{"compound": "amorphous InGaZnO4 (cooled at 3 K/ps)", "system": "O atom (bonded to 1 In, 1 Ga and 1 Zn; to 1 Ga and 2 Zn without the defect; 3.86 Å from the defect) at interstitial H (charge +1; as a hydroxyl; nearest metals Ga at 2.4 Å, In at 2.6 Å, Zn at 2.7 Å, Zn at 2.7 Å and Ga at 2.9 Å)", "method": "HSE06 on r2SCAN geometries", "remark": "such values missed their lab check; a learned potential made the glass", "quadrupole coupling C_Q of ¹⁷O [MHz]": 5.58}